| compound | system | functional | remark | electron affinity [eV] |
|---|---|---|---|---|
| Mo2S3Te | two-dimensional (2D) nanosheet | DFT (PBEsol) | doubtful | 4.5 |
| WS2 (tungsten sulfide) | two-dimensional (2D) nanosheet, +0.5% equibiaxial in-plane strain | HSE06 hybrid DFT | - | 4.1 |
| GeO | two-dimensional (2D) nanosheet | HSE06 hybrid DFT | - | 2.9 |
| SnGeBi4Se8 | two-dimensional (2D) nanosheet, +1% equibiaxial in-plane strain | HSEsol | doubtful | 6.0 |
| GaB3N2P2 | two-dimensional (2D) nanosheet, +2% in-plane uniaxial strain perpendicular to the shortest lattice vector | DFT (PBEsol) | doubtful | 3.6 |
| Sb2S3 | sheet, +0.8% uniaxial strain along a shortest lattice vector | DFT-LDA | - | 4.5 |
| ZnI2 | sheet | vdW-DF-C09 | - | 4.0 |
| Ga4TeSeS2 | two-dimensional (2D) nanosheet, uniaxial Δa/a_0 = +1.5% at fixed transverse dimensions, with a the shortest lattice vector | HSE06+D3(BJ) | doubtful | 3.8 |
| B2NSb | two-dimensional (2D) nanosheet | PBE0@PBE | - | 3.7 |
| Sn2ZrS6 (tin zirconium sulfide) | two-dimensional (2D) nanosheet | HSEsol | - | 5.5 |
| CoI2 (cobalt iodide) | two-dimensional (2D) nanosheet, fixed CdI2 cell | r2SCAN meta-GGA | - | 5.1 |
| VCl3 (vanadium chloride) | two-dimensional (2D) nanosheet | HSE06 hybrid DFT | doubtful: this k-mesh is coarse for a metal | 5.2 |
| SnMoS4 (tin molybdenum sulfide) | two-dimensional (2D) nanosheet, +0.8% equibiaxial in-plane strain | HSE06 hybrid DFT | - | 5.9 |
| Sb4S3Se3 | two-dimensional (2D) nanosheet, +4% equibiaxial in-plane strain | r2SCAN meta-GGA | doubtful | 4.8 |
| Ge2S3Se | two-dimensional (2D) nanosheet, fixed Sn2S3Se cell | DFT (PBEsol) | - | 6.1 |
| WMoO6 (tungsten molybdenum oxide) | two-dimensional (2D) nanosheet, +0.8% equibiaxial in-plane strain | DFT (PBEsol) | doubtful | 6.9 |
| Hg6TeS3Se2 | two-dimensional (2D) nanosheet, +1.6% equibiaxial in-plane strain | SCAN | doubtful | 5.0 |
| Mo2S2SeTe | two-dimensional (2D) nanosheet, +2.4% equibiaxial in-plane strain | DFT (PBEsol) | doubtful | 4.5 |
| YI3 (yttrium iodide) | two-dimensional (2D) nanosheet | PBEsol+U | - | 3.8 |
| GeBiGaTe4 | sheet | r2SCAN meta-GGA | doubtful | 4.7 |
| Hf3TiS8 | sheet, +1.5% biaxial strain in its plane | HSE06 hybrid DFT | - | 5.3 |
| Hf4ZrSe10 (hafnium zirconium selenide) | two-dimensional (2D) nanosheet, +1.5% equibiaxial in-plane strain | HISS+SOC | - | 4.8 |
| HfZrTi2Se8 (hafnium zirconium titanium selenide) | two-dimensional (2D) nanosheet, +1% in-plane uniaxial strain perpendicular to the shortest lattice vector | N12-SX | - | 5.0 |
| ThNI | two-dimensional (2D) nanosheet | PBEsol+U | - | 3.3 |
| ZnCl2 (zinc chloride) | two-dimensional (2D) nanosheet, -0.75% equibiaxial in-plane strain | DFT (PBEsol) | - | 3.0 |
| InGa2TeSe2 | sheet, +1% uniaxial strain in its plane, at right angles to a shortest lattice vector | DFT-LDA | doubtful | 4.1 |
| AgF (silver fluoride) | two-dimensional (2D) nanosheet, +1% equibiaxial in-plane strain | LAK | - | 4.8 |
| Sn4Se3Te | two-dimensional (2D) nanosheet | DFT-LDA | - | 3.8 |
| GeBiSbTe4 | sheet, +2.4% biaxial strain in its plane | DFT (PBEsol) | doubtful | 5.2 |
| CdF2 | sheet | r2SCAN meta-GGA | - | 4.6 |
| InSe | sheet, +0.8% uniaxial strain along a shortest lattice vector | vdW-DF-C09 | - | 4.4 |
| CuCl2 (copper chloride) | two-dimensional (2D) nanosheet, +1.2% in-plane uniaxial strain perpendicular to the shortest lattice vector | r2SCAN+D4 | - | 6.3 |